We ran DFT-HSE06 on Cs₃P₂Cl₉ (P-3m1) and found that its computed band gap is 2.75 eV.